Calculated properties

* wurtzite Al0.75Y0.25N(0001) film sandwiched between two Ni(111) electrodes under short-circuit boundary conditions, sharp-interface monodomain model, 8 cation planes, ordered supercell with zigzag minority-cation chains, Ni (fcc, Fm-3m) strained to the film's in-plane cell: r2SCAN+rVV10 (remark: not checked against measurements) zero-field out-of-plane polarisation of the structure at the film centre, referenced to the layered hexagonal structure 116.6 μC/cm2, D (mid-film) 117.7 μC/cm2, relative change in out-of-plane lattice spacing from bulk to film center at the same in-plane lattice 0.1 %, mean out-of-plane polar cation–anion displacement δz in the bulk crystal 0.57 Å
* ferroelectric t-KNbO3(001) (P4mm) between (001)-oriented iridium plates with no voltage across them, 16 cation-plane slab terminated by NbO2 at the bottom and KO at the top, Ir electrodes (fcc) strained in-plane to the film, abrupt interfaces, single domain, P up (away from the bottom interface): r2SCAN+rVV10 (remark: not checked against measurements; a band edge is near the Fermi level in r2SCAN+rVV10, so carriers may spill into the film) zero-field polarization along the film normal for the mid-film geometry 34.8 μC/cm2
* polar Pca2_1 Hf0.5Zr0.5O2(001) slab between two RuAl(110) electrodes held at the same potential, 8 cation planes thick, ordered alloy, CsCl-type RuAl strained to fit the film, abrupt single-domain model, polarization counted from cubic fluorite, with 1/2 O added and 1/2 H added for each outermost cation at its top interface, polarized away from the top interface: r2SCAN+rVV10 (remark: not checked against measurements) out-of-plane zero-field polarization of the structure at the film center, relative to cubic fluorite 55.2 μC/cm2, D (mid-film) 55.5 μC/cm2, relative change in out-of-plane lattice spacing from bulk to film center at the same in-plane lattice -0.1 %, mean out-of-plane polar cation–anion displacement δz in the bulk crystal 0.29 Å
* Ir(111)/Pca2_1-Hf0.5Zr0.5O2(111)/Ir(111) junction in short circuit, 6 cation planes thick, ordered alloy, fcc Ir strained to fit the film, abrupt single-domain model, polarization counted from cubic fluorite, with 1 O removed for each outermost cation at its top interface, polarized toward the top interface: r2SCAN+rVV10 (remark: not checked against measurements) out-of-plane zero-field polarization of the structure at the film center, relative to cubic fluorite 23.8 μC/cm2, D (mid-film) 21.7 μC/cm2, relative change in out-of-plane lattice spacing from bulk to film center at the same in-plane lattice 0.3 %, mean out-of-plane polar cation–anion displacement δz in the bulk crystal 0.17 Å